Computed values

According to vdW-DF-C09, Cd2Ir in Fm-3m, No. 225 has a formation energy from the elements of 0.42 eV atom⁻¹.
According to B1WC, Ga2AlInTeSe3 in Cm, No. 8 (+1.6% biaxial strain in the (100) plane) has a theoretical E_gap of 1.14 eV.
According to optPBE-vdW, Sr2ScBiO6 in R-3 has a minimum optical phonon frequency ω_min at the Γ point (imaginary modes negative) of -32.80 cm⁻¹.
According to PBEsol+D3(BJ), ZnSiN2 in R3m, No. 160 (remark: doubtful: it includes the strain energy of another functional's geometry) has a formation energy from the elements of -0.64 eV atom⁻¹.
At the r2SCAN+D4 level, Sr2ThLi2S5 in C2/m shows a formation energy from the elements of -2.19 eV atom⁻¹.
At the PBEsol level, Zn5CdS4Se2 in P3m1, No. 156 (remark: without LO-TO splitting) shows a highest-frequency Γ mode without LO–TO splitting of 337 cm⁻¹.
According to HSE06, ZrPt2S5Se in Cm (remark: doubtful: it includes the strain energy of another functional's geometry) has a formation energy from the elements of -0.81 eV atom⁻¹.
At the HSE06 level, Al4Ru3Fe in P4/mmm, No. 123 (on the lattice of FeNi3Al4) (remark: doubtful; without LO-TO splitting) shows a highest-frequency Γ mode without LO–TO splitting of 459 cm⁻¹.